DFT results

[r2SCAN meta-GGA] Cu8 Lu7 Pt16 Ti1 (P4/mmm): bulk modulus B_0 = 176 GPa
[r2SCAN meta-GGA] B2 Be1 Co4 Ge1 (I4/mcm): bulk modulus B_0 = 206 GPa
[r2SCAN meta-GGA] Cs3ErAs2 (Ibam): bulk modulus B_0 = 15 GPa
[r2SCAN+rVV10] Nb2 O11 S2 (R32): bulk modulus B_0 = 43 GPa
[r2SCAN meta-GGA] C4 Sc4 Ta1 (C2/m): bulk modulus B_0 = 149 GPa
[r2SCAN meta-GGA] Ag1 Bi1 S2 (Pnma): bulk modulus B_0 = 40 GPa
[r2SCAN+rVV10] In7SnCAs7S32 (P1): bulk modulus B_0 = 24 GPa
[r2SCAN meta-GGA] Li1 Ni1 Sn1 (Pmmn): bulk modulus B_0 = 84 GPa